Computed values

MS0 gives Fe7Ir (I4/mmm) a N(E) within ~0.4 eV of EF of 0.842 states/eV per atom, a spin polarisation near the Fermi level of 6.96 % and a largest local magnetic moment (spin contribution) of 2.674 Bohr magnetons.
DFT (r2SCAN) gives Hf2CuIn(1 0 0) (No. 139) (6.6 Å thick layer) an E_surf of 1.8 J/m^2.
SCAN0 predicts that elemental silicon (No. 96) has a median photon energy of the optical transitions of 4.585 eV.
DFT (LDA) gives LiSr2RuO6(1 0 0) (No. 87) (5.4 Å thick layer) a conduction band minimum below the vacuum level of 5.7 eV.
DFT (r2SCAN) gives MnFe2Ge(1 1 0) (No. 225) (4.0 Å thick layer) a total magnetic moment per atom of 2.3 Bohr magnetons per atom.
OFR2 gives Al(Ga) in Sc3GaO (No. 194) (1/6 substitution) a N(E) within ~0.4 eV of EF of 0.794 states/eV per atom.
hybrid DFT (HSE06) predicts that Ba2SrIn2As3P (Cm) has an average volume per atom of 30 Å³ per atom.
r²SCAN0 gives MgCd2Zn2O5 (No. 119) a calculated largest Eg near the Fermi energy of 2.902 eV and a calculated energy separation between the highest filled and lowest empty states of 2.902 eV.
DFT (LDA) gives a two-dimensional crystal of SnPS3 (No. 148) (2 layers thick) an electron effective mass m* of 0.76 m₀.
DFT (r2SCAN) predicts that Mg(Sn) in Heusler MnCo2Sn (1/8 substitution) has a N(E) within ~0.4 eV of EF of 0.686 states/eV per atom, a spin polarisation near the Fermi level of -11.60 %, a total spin moment per cell of 40.85 Bohr magnetons and a largest local magnetic moment (spin contribution) of 3.462 Bohr magnetons.
vdW-DF-C09 gives CaLa2CoO6 (No. 148) a N(E) within ~0.4 eV of EF of 0.409 states/eV per atom, a spin polarisation near the Fermi level of -84.34 % and a largest local magnetic moment (spin contribution) of 0.782 Bohr magnetons.
DFT (r2SCAN) predicts that Ba3Ag2Zn4(1 1 0) (No. 12) (8.6 Å thick layer) has a work function of 2.7 eV.